Calculations on Sc2CeRb2S6 (C2/m) with r2SCAN+rVV10 yield a Rb root mean square displacement (1D RMSD) at 298 K of 0.139 angstrom, a Ce root mean square displacement (1D RMSD) at 298 K of 0.091 angstrom, a Sc root mean square displacement (1D RMSD) at 298 K of 0.096 angstrom and a S root mean square displacement (1D RMSD) at 298 K of 0.100 angstrom.

With DFT (r2SCAN), we obtain for lead tetraborate (PbB4O7) (Pmn2_1) an rms displacement of Pb along the a axis at 298 K of 0.077 angstrom, a root mean square displacement (RMSD) of Pb along the crystallographic b axis at 298 K of 0.095 angstrom, a square root of the c-axis mean-square displacement (MSD) of Pb at 298 K of 0.080 angstrom, an rms displacement of B along the a axis at 298 K of 0.059 angstrom, a root mean square displacement (RMSD) of B along the crystallographic b axis at 298 K of 0.059 angstrom and a square root of the c-axis mean-square displacement (MSD) of B at 298 K of 0.059 angstrom.